Calculated properties

Si-I, tantalum in an interstitial position (Ta_{i}), charge +2, spin 3/2, about Td symmetry, nucleus: Si with 4 Si at 2.35 to 2.36 Å, 4.54 Å from the atom with the most spin, mean of 12 alike by DD-PBE0 on HSE06 geometries (remark: sensitive to the k-mesh) → net spin within the atom's Voronoi cell 0.010 electrons